First-principles data

La1 O6 Rb1 Ru2 (No. 123) | PBE | average volume per atom: 12.6 Å³/atom
ordered MoS₁.₂₅Se₀.₇₅ (No. 8) | PBE+D3(BJ) | average volume per atom: 18.2 Å³/atom